Computed values

NaCa3AlAs2Se2 in C2/c, (10-2) surface; r2SCAN+rVV10; specific surface energy: 0.7 J/m^2
hexagonal Cr2O9Te3 in P63/m, no. 176; r²SCAN; ΔH_f: -1.6 eV/atom
Tl2Ge2O7 in C2/m; r²SCAN; V/N: 14 Å^3/atom
triclinic Be3GeTe5 in P1, no. 1, (201) slab; r2SCAN+rVV10 (remark: may be polar); specific surface energy: 0.6 J/m^2
cubic IrSbTe in P213, no. 198; HSE06; calculated energy band gap: 1.2 eV
tetragonal YFe4P2 (yttrium iron phosphide) in P42/mnm, no. 136, double counting: fixed, kelvin: 600; r2SCAN+DMFT at 600 K with a fixed double counting; DMFT magnetic-ion character of the band-edge states (lesser of the two edge values, 0 if there is no gap or a broad band defines it): 0.00 %
rhombohedral BaO11P2Ta2 in R32, no. 155; r²SCAN; net magnetization: 0.0 μ_B/atom
monoclinic GeMgO6Y2 in P21/c, no. 14; r²SCAN; ΔH_f: -3.1 eV/atom
monoclinic Ag2BeS3SeSi in Pc, no. 7; r2SCAN+rVV10; shear modulus: 22 GPa; elastic modulus (E): 61 GPa
HfCu2P2 in P-3m1; r²SCAN; ΔH_f: -0.7 eV/atom
trigonal Y3Bi2Cu4O6 (yttrium bismuth copper oxide) in P-3m1, no. 164; r²SCAN; net magnetization: 0.0 μ_B/atom
hexagonal Mo2GaN (molybdenum gallium nitride) in P63/mmc, no. 194; r²SCAN; calculated energy band gap: 0.0 eV
orthorhombic As16Sr9Te9 in Pmn21, no. 31; r2SCAN+rVV10; shear modulus: 11 GPa; elastic modulus (E): 31 GPa
tetragonal Al3Gd2NaO12Si2 in I41/acd, no. 142; r²SCAN (remark: the magnetic order is undecided); largest atomic magnetic moment: 6.86 μB; saturation magnetic polarisation J_s: 0.00 T; FM stabilisation energy against the most favourable competing order: 0.0 meV per magnetic atom
monoclinic GePt2Si in P21/m, no. 11, (10-1) slab; PBEsol; specific surface energy: 1.3 J/m^2
cubic BaCaH6KLi in F-43m, no. 216; r²SCAN; shear modulus: 22 GPa; elastic modulus (E): 52 GPa